Calculated properties

[r2SCAN-D4//ωB97X-D3(BJ)] dissociative attachment process e + GeH₃I → I⁻ + GeH₃ in the gas phase (remark: not checked against measurements): thermochemical reaction threshold ΔE(0 K) = -0.22 eV
[r2SCAN-D4//ωB97X-D3(BJ)] CH₃⁻ formation from C₂H₅I by gas-phase DEA with loss of neutral CH₂I, parent molecule: iodoethane (remark: not checked against measurements): thermochemical reaction threshold ΔE(0 K) = 3.57 eV
[r2SCAN-D4//ωB97X-D3(BJ)] the gas-phase dissociative electron attachment e⁻ + MoCl2(NMe2) → MoCl(NMe2)⁻ + Cl (remark: not checked against measurements; a ground state's spin is unsure): thermochemical reaction threshold ΔE(0 K) = 3.33 eV
[CCSD(T)//ωB97X-D3(BJ)] the gas-phase ion-pair formation e⁻ + Al2Me6 → AlMe3⁺ + AlMe3⁻ + e⁻ (remark: not checked against measurements): thermochemical reaction threshold ΔE(0 K) = 9.85 eV
[CCSD(T)//ωB97X-D3(BJ)] gas-phase ion-pair formation e⁻ + AsH2(OMe) → AsH2⁻ + OCH3⁺ (rearranged) + e⁻ (remark: not checked against measurements): thermochemical reaction threshold ΔE(0 K) = 8.79 eV
[PBE0-D3(BJ)//ωB97X-D3(BJ)] dissociative attachment of an electron to an isolated Rh(NO) molecule yielding NO⁻ and atomic Rh (remark: not checked against measurements; a ground state's spin is unsure; an atom's spin-orbit lowering may be too small): thermochemical reaction threshold ΔE(0 K) = 2.23 eV
[B2GP-PLYP-D3(BJ)//ωB97X-D3(BJ)] gas-phase dissociative ionization e⁻ + GeMe3(NC4H8) → GeMe2(NC4H8)⁺ + CH3 + 2 e⁻, ligand: pyrrolidino (remark: not checked against measurements): thermochemical reaction threshold ΔE(0 K) = 8.76 eV
[ωB97M-V//ωB97X-D3(BJ)] the gas-phase dissociative electron attachment e⁻ + AlCl(NMe2)2 → Al(NMe2)2 + Cl⁻ (remark: not checked against measurements): thermochemical reaction threshold ΔE(0 K) = 1.78 eV
[PBE0-D3(BJ)//ωB97X-D3(BJ)] dissociative attachment process e + ReOF₂ → F⁻ + ReOF in the gas phase (remark: not checked against measurements): thermochemical reaction threshold ΔE(0 K) = 2.17 eV
[B2GP-PLYP-D3(BJ)//ωB97X-D3(BJ)] the gas-phase dissociative electron attachment e⁻ + SiMe3(StBu) → SiMe3⁻ + StBu (remark: not checked against measurements): thermochemical reaction threshold ΔE(0 K) = 3.03 eV
[ωB97M-V//ωB97X-D3(BJ)] gas-phase dissociative ionization e⁻ + SiCl3(OiPr) → SiCl3 + OiPr⁺ (rearranged) + 2 e⁻ (remark: not checked against measurements): thermochemical reaction threshold ΔE(0 K) = 10.71 eV
[PBE0-D3(BJ)//ωB97X-D3(BJ)] gas-phase dissociative electron attachment e⁻ + AsCl2(NEtMe) → AsCl(NEtMe)⁻ + Cl (remark: not checked against measurements): thermochemical reaction threshold ΔE(0 K) = 2.00 eV